| compound | symmetry | theory | formation energy [eV per atom] | measured |
|---|---|---|---|---|
| RbSCl<sub>3</sub> | P-1 | r2SCAN+rVV10 | -1.04 | - |
| K<sub>2</sub>CdFeO<sub>4</sub> | I-4 | r2SCAN+U | -1.50 | - |
| Ti4InGa5 | P4/m | r²SCAN | -0.45 | - |
| Li<sub>3</sub>CuFe<sub>3</sub>O<sub>8</sub> | R-3m | r2SCAN+U | -1.60 | - |
| CsAuH<sub>4</sub> | C2/c | r²SCAN | -0.18 | - |
| Ti<sub>2</sub>RhPd | P4/mmm | r²SCAN | -0.65 | - |
| Ba<sub>2</sub>AgBiO<sub>6</sub> | C2/m | r²SCAN | -1.66 | - |
| (NH<sub>4</sub>)<sub>2</sub>B<sub>12</sub>H<sub>12</sub> | Fm-3 | r2SCAN+rVV10 | -0.27 | - |
| Rb<sub>2</sub>NbCl<sub>6</sub> | I4/mmm | r2SCAN+rVV10 | -2.01 | Rb2NbCl6 (Fm-3m): formation enthalpy = -1619 kJ/mol, or -1.864 eV/atom |
| YZnGe<sub>2</sub> | I4/mmm | r²SCAN | -0.51 | - |
| Cs<sub>3</sub>Ca<sub>2</sub>MgCl<sub>9</sub> | P-3m1 | r2SCAN+rVV10 | -2.58 | - |
| LiBaLaTeO6 | F-43m | r²SCAN | -2.49 | - |
| Fr2LiTaTe4 | Fddd | r2SCAN+rVV10 | -0.93 | - |
| Co<sub>2</sub>Al<sub>2</sub>Ge | P-3m1 | r²SCAN | -0.31 | - |
| La<sub>3</sub>FeO<sub>6</sub> | Cmc2<sub>1</sub> | r2SCAN+U | -3.30 | - |
| monoclinic Tl3Sm2ErSe6 | C2/m, monoclinic | r2SCAN+rVV10 | -1.60 | - |